First-principles data

Li2BeOF2 (space group R3m) was studied in PBE0, where its formation energy per atom equals -2.97 eV atom⁻¹.
K2BaTiSe4 (space group Fddd) was studied in PBE, where its formation energy per atom equals -1.41 eV atom⁻¹.
Na2Ag(CN)3 (space group Cm) was studied in r2SCAN, where its formation energy per atom equals -0.10 eV atom⁻¹.
LaInTe2 (space group Amm2, No. 38) was studied in HSE06, where its formation energy per atom equals -1.30 eV atom⁻¹.
Within r2SCAN+U, Li2Ni3Al2O8 (space group P1, No. 1) is found to have a formation energy per atom of -2.08 eV atom⁻¹.
NbBr2Cl2 (space group Cm, No. 8) was studied in r2SCAN+D4, where its formation energy per atom equals -1.33 eV atom⁻¹.
LiMnTe2 (space group P3m1) was studied in PBE, where its formation energy per atom equals -0.30 eV atom⁻¹.
Within r2SCAN+rVV10, Mn2NiBe (space group P4/mmm, No. 123) is found to have a formation energy per atom of -0.18 eV atom⁻¹.
Within r2SCAN+rVV10, ReCl4 (space group P-1, No. 2) is found to have a formation energy per atom of -0.88 eV atom⁻¹.
Within r2SCAN, Cu5Mn4F18 (space group C2) is found to have a formation energy per atom of -2.30 eV atom⁻¹.
Within r2SCAN, Ta2O5 (space group C2) is found to have a formation energy per atom of -2.68 eV atom⁻¹. In experiments on Ta2O5 (phase not stated), the formation enthalpy is -2091.6 kJ/mol (298 K).
Within r2SCAN, Li2RhGa (space group Fm-3m, No. 225) is found to have a formation energy per atom of -0.28 eV atom⁻¹.
Within r2SCAN+U, LiCr2O4 (space group Pmn2_1, No. 31) is found to have a formation energy per atom of -2.27 eV atom⁻¹.
Li5Tc3O13 (space group P6_3, No. 173) was studied in r2SCAN, where its formation energy per atom equals -1.77 eV atom⁻¹.
AgIO3 (space group P2_1/c, No. 14) was studied in r2SCAN, where its formation energy per atom equals -0.31 eV atom⁻¹. In the lab, AgIO3 (Pca21) shows a formation enthalpy of -42.02 kcal/mol (298 K).
Within PBE, AlCrO3 (space group R3c, No. 161) is found to have a formation energy per atom of -2.44 eV atom⁻¹.